DFT results

Ni substituting for Ti at the (131) twin boundary in C54 TiSi2, solute coverage 1.37 nm⁻², axes a < b < c / RPBE (remark: not checked against measurements) / energy of segregation from the same kind of site in bulk TiSi2 to the most stable site (negative if bound) -0.72 eV